Computed values

CrSnO4 in Cmmm, (100) surface, 6.5 Å film | PBEsol+U (remark: doubtful: it includes the strain energy of another functional's geometry) | surface formation energy: 1.07 J m-2
ordered MgS0.5Se0.5 in R-3m, #166, (11-20) surface plane, film thickness 7.5 Å | DFT-PBE (remark: doubtful: it includes the strain energy of another functional's geometry) | surface formation energy: 0.70 J m-2
RuIrSi2 in P4/mmm, (110) surface, 14.8 Å film | PET-OMAD-S (machine-learned potential) | surface formation energy: 0.95 J m-2
4H-silver, (0001) surface plane, film thickness 4.7 Å | PW91 (remark: doubtful: it includes the strain energy of another functional's geometry) | surface formation energy: 0.71 J m-2 [lab value: Ag (phase not stated): mean surface energy 1.12 J/m² (at melting point)]
InAlPAs in R3m, #160, (11-20) surface plane, film thickness 8.2 Å | PET-MAD-S 1.6 (machine-learned potential) | surface formation energy: 0.66 J m-2
ordered InP0.2As0.8 in I-4m2, #119, (100) surface plane, film thickness 6.4 Å | DFT-PBEsol | surface formation energy: 0.61 J m-2
hcp scandium, (0001) surface plane, film thickness 5.1 Å | PET-OMat-S (machine-learned potential) | surface formation energy: 1.05 J m-2
InGaPAs in R3m, #160, (11-20) surface plane, film thickness 8.1 Å | DFT-PBEsol | surface formation energy: 0.55 J m-2